Calculated properties

Formula & System & Theory & Remark & Result \\
\hline
amorphous HfO$_{2}$ surface with an OH density of 6.7 nm⁻² & reaction O-H* + Hf(NMe2)4 → O-Hf(NMe2)3* + HNMe2 (Hf(NMe2)4 = tetrakis(dimethylamido)hafnium) at a full inhibitor layer of butanethiol (bound by BuSH + OH* → C4H9S* + H2O; 3.3 per nm²), less one molecule per cell,, lateral cell area: 1.19 nm² & rev-vdW-DF2//r²SCAN+rVV10 & not checked against measurements; one patch of a glass that a learned potential made; the separated products may be too high & ΔE, separated reactants → separated products -1.37 eV \\
L10 PtZn & J ∥ [001] on (110), single crystal, Fuchs-Sondheimer-type diffuse surfaces with p = 0 & r²SCAN + a Boltzmann size-effect model & not checked against measurements; its bulk resistivity comes from a calculation that missed its lab check & electrical resistivity at T = 295 K for a square cross-section interconnect line with 5 nm width 18.0 μΩ-cm; electrical resistivity at T = 295 K for a square cross-section interconnect line with 10 nm width 10.3 μΩ-cm; electrical resistivity at T = 295 K for a square cross-section interconnect line with 20 nm width 6.35 μΩ-cm \\
bare Ir(111) & surface Ir atom (bonded to 9 Ir, and to Cl of the adsorbate; 0.1 Å above the adsorbate-free surface's top heavy atom) beside intact adsorbed MoO2Cl2, coverage 0.98 per nm² & r²SCAN on r²SCAN+rVV10 geometries & partly dissociated, with a bond stretched by over 18%; at best metastable, as a reacted form is lower & net Bader charge of the iridium atom in the ground state 0.11 e; final-state Bader charge of Ir, including the core-hole charge -0.06 e \\
4H-SiC & Rh substituting for Si, 4H, hexagonal silicon site, +1 charge state, electron-phonon scattering neglected, isotropic average & HSE06 (partly with r²SCAN force constants) + T-matrix and Boltzmann transport & the same calculation in r2SCAN missed its lab check on dopants that give free carriers; the defect's scattering is probably a little low; rough, as it's largely extrapolated to long waves; from a small supercell, whose images affect the defect strongly & phonon thermal conductivity at 300 K and a defect density of 1 × 10²¹ cm⁻³ 64.5 W/mK \\